Se diffusion in fcc Ag (bulk) by r²SCAN (remark: this method missed its lab check) -> ΔE$_{sub}$ of Se relative to the most stable Se state there 0.00 eV, E(Se_Ag + V_Ag pair) − E(most stable Se state there) 0.60 eV